A neutral vacancy on the Al sublattice (next to 4 P) in Al2In2P3As (P1) (under +0.5% of biaxial strain in the (001) plane (on the ordered crystal's own axes), 32-atom cell) was studied in DFT-PBEsol (remark: doubtful), where its calculated energy of the lowest unoccupied state relative to the highest occupied state equals 0.000 eV.
As at the Ge position (next to 2 Si and 2 Sn) in SnSi3Ge4 (Pmm2) (12.5% As) was studied in DFT-PBE, where its calculated energy of the lowest unoccupied state relative to the highest occupied state equals 0.000 eV.
A neutral vacancy on the Mo sublattice in MoPO5 (P4/n) (28-atom cell) was studied in DFT (r2SCAN), where its calculated energy of the lowest unoccupied state relative to the highest occupied state equals 0.744 eV.
Within DFT-PBEsol, N at the C position (site 4 of 5) in SnSi4C5 (R3m) (1 in 20) is found to have a calculated energy of the lowest unoccupied state relative to the highest occupied state of 0.000 eV.